First-principles data

r2SCAN+U predicts that barium bismuth iron oxide (Ba<sub>3</sub>BiFe<sub>2</sub>O<sub>8</sub>) (P-3m1) has a C<sub>11</sub> of 131 GPa, a C<sub>12</sub> of 57.1 GPa, a C<sub>13</sub> of 52.6 GPa, a C<sub>33</sub> of 197 GPa, a C<sub>44</sub> of 31.1 GPa and a C<sub>14</sub> of -5.4 GPa.

r²SCAN predicts that scandium vanadium boride (Sc<sub>2</sub>VB<sub>6</sub>) (P6/mmm) has a shear modulus G of 228 GPa, a modulus of elasticity in tension of 503 GPa, a ν of 0.10, a volumetric mass density of 4.11 g/cm3, an inverse volume compressibility of 208 GPa and an elastic anisotropy (universal index) of 0.17.

r²SCAN gives intermetallic VWFe (P4/nmm) a mean net atomic charge of V from Bader analysis of 0.80 e, a mean net atomic charge of W from Bader analysis of -0.43 e and a mean net atomic charge of Fe from Bader analysis of -0.36 e.

r²SCAN predicts that Ca4AuZn3 (Pmm2) has a mean atomic volume of 25.9 Å3/atom.

r²SCAN predicts that intermetallic Ba<sub>2</sub>Pd<sub>3</sub>In<sub>4</sub>Sn (P-4m2) has a Fermi-level DOS projected onto Ba 5d orbitals (per eV per Ba atom) of 0.66, a Fermi-level DOS projected onto Pd 4d orbitals (per eV per Pd atom) of 0.23, a Fermi-level DOS projected onto In 5s orbitals (per eV per In atom) of 0.060, a Fermi-level DOS projected onto In 5p orbitals (per eV per In atom) of 0.74, a Fermi-level DOS projected onto Sn 5s orbitals (per eV per Sn atom) of 0.054 and a Fermi-level DOS projected onto Sn 5p orbitals (per eV per Sn atom) of 0.22.

r²SCAN predicts that intermetallic Ca<sub>3</sub>RuGa<sub>3</sub> (C2/m) (remark: metallic, and in good metals electrons carry most of the heat) has a B/G of 1.88, a compressional wave velocity of 4.35 km s⁻¹, a shear-wave speed c<sub>s</sub> of 2.43 km s⁻¹, an average speed of sound of 2.70 km s⁻¹, a Debye characteristic temperature of 281 K and a κ<sub>L</sub>,min of 0.62 W/(m K).

r²SCAN gives intermetallic Ba<sub>2</sub>Pt<sub>3</sub>Ga<sub>5</sub> (Ibam) a hyperbolic bandwidth of 0.00 eV and an average interband dielectric loss factor ε″ over the 800–2500 nm band of 40.

r2SCAN+U gives Co<sub>2</sub>(SeO<sub>3</sub>)F<sub>2</sub> (Pnma) a C<sub>11</sub> of 140 GPa, a C<sub>12</sub> of 48.6 GPa, a C<sub>13</sub> of 55.4 GPa, a C<sub>22</sub> of 183 GPa, a C<sub>23</sub> of 51.0 GPa and a C<sub>33</sub> of 110 GPa.